Br8 Ga2 U1 (space group C2/m) by DFT-HSE06 => calculated VBM–CBM gap 2.51 eV
trigonal Fe<sub>3</sub>B<sub>7</sub>O<sub>13</sub>Cl boracite by r²SCAN+U => calculated VBM–CBM gap 3.42 eV
Cd1 F4 K1 Rb1 (space group I4mm) by DFT-HSE06 => calculated VBM–CBM gap 5.87 eV
Fe1 Ir2 Rh1 (space group Pmm2) by DFT-r2SCAN => calculated VBM–CBM gap 0.00 eV
Br5 Rb1 Tc1 (space group C2/c) by DFT-HSE06 => calculated VBM–CBM gap 1.40 eV
At2 Cd1 (space group P-3m1) by DFT-HSE06 => calculated VBM–CBM gap 2.14 eV
As3 Mg2 P1 Si2 (space group C2) by DFT-HSE06 => calculated VBM–CBM gap 1.83 eV
Ce1 F8 Li2 Mo1 (space group P-1) by r²SCAN+U => calculated VBM–CBM gap 2.11 eV